Computed values

Sr6Zr3O10S2 [P2_1/c, No. 14]
functional: hybrid DFT (HSE06)
calculated band-gap energy: 3.90 eV

BeAl4As4Te [Imm2, No. 44]
functional: DFT (r2SCAN)
compression modulus: 72 GPa

Ga4Ge3O12 [Pnma, No. 62]
functional: HSE06 with spin-orbit coupling where it matters, over all directions
electron effective mass: 0.33 m_e

HfAu [P4/nmm, No. 129]
functional: DFT-PBEsol
shear modulus of elasticity: 69 GPa
tensile modulus: 180 GPa

Ba2HfS4 [I4/mmm, No. 139], neutral sulfur vacancy (VS), S-rich regime
functional: r2SCAN+rVV10
defect formation enthalpy ΔHf: 2.53 eV

NaInSe2 [R-3m, No. 166]
functional: DD-r2SCANH with spin-orbit coupling
calculated band-gap energy: 2.22 eV

LiAl5Sb5I [R3m, No. 160]
functional: r2SCAN+rVV10
compression modulus: 46 GPa

Li3Ca3Nd3Mg16Zn4 [R3m, No. 160]
functional: DFT (r2SCAN)
remark: 4f moments left out
largest site-resolved magnetic moment: 0.06 Bohr magnetons
saturation magnetization: 0.01 T
magnitude of the spin polarization at the Fermi level: 1 %

BiB2AsO6 [P1, No. 1]
functional: DFT (r2SCAN)
compression modulus: 50 GPa

LiBC [P-6m2, No. 187], interstitial hydrogen atom (H(i))
functional: DFT (r2SCAN)
binding energy Eb of one inserted H atom: -1.39 eV
relaxation volume Ω_rel of an interstitial hydrogen atom: 1.2 Å3
M_tot(host cell + one H atom) − M_tot(host cell): 0.00 Bohr magnetons

NaYAg2 [P4/nmm, No. 129]
functional: r2SCAN+rVV10
net magnetization: 0.00 μB per atom

CsRbSiTe3 [C2/m, No. 12]
functional: r2SCAN+rVV10
formation enthalpy: -0.82 eV atom⁻¹